Simulation summary

crystal	symmetry	system	functional	calculated energy band gap [eV]	experimental value
NiAgI$_4$	C2	+1.5% shear strain between [010] and [100]	GAM	0.00	-
VMoReSe$_5$Te	Cm	-	HSE06+D3	1.18	-
SnSrO$_3$	Imma	+2% biaxial strain in the (100) plane	RS-DDH	3.57	unstrained SnSrO3 (Pnma): band gap = 4.0 eV (approximate value)
CClN	I4mm	-	DD-PBE0	9.85	-
ScSiTe$_3$	R-3	-	HSE06+D3	1.31	-
CuPdCa$_2$P$_2$	P-6m2	+1% biaxial strain in the (0001) plane	LDA	0.00	-
PbMn$_2$MgO$_6$	R3	-	HSE06	0.00	-
In3AlGa2As3Sb3	P31m	-	LDA	0.00	-